Calculated properties

Cu2H3K (space group Cmcm) by r2SCAN shifted to the HSE06 gap -> long-wavelength refractive index 2.12, electronic part of the relative permittivity (εel) 4.51, index of refraction n for 589 nm light 2.31, optical birefringence (λ → ∞) 0.476, 589 nm birefringence 0.659, Abbe number (νd) 6.5
As2Co2Th (space group P4/nmm) by r²SCAN -> magnetization M 0.0 μB/atom
Al2NbV8 (space group C2/m) by r²SCAN -> (ρλ)_max (worst transport axis) 29.7 ×10⁻¹⁶ Ω m²
Mo3Ti2V2 (space group C2/m) by r²SCAN -> shortest V–V distance 2.60 angstrom, closest V–Mo contact distance 2.64 angstrom, shortest Mo–Mo distance 2.68 angstrom, closest Ti–Mo contact distance 2.74 angstrom
Ruddlesden-Popper O4Sr2Ti by r²SCAN -> magnitude of the Ti quadrupole coupling constant 2.46 MHz, highest-frequency Ti NQR line 0.526 MHz
AsGaLaRh2 (space group P4/nmm) by r²SCAN -> Bader partial charge averaged over La sites 1.59 e, Bader partial charge averaged over Rh sites -0.71 e, Bader partial charge averaged over Ga sites 0.20 e, Bader partial charge averaged over As sites -0.37 e
Cu3O16P4V (space group Pm) by r²SCAN -> current spin polarisation P -100 %
CuMg3Sn (space group Pmma) by r²SCAN -> V/N 20 Å³/atom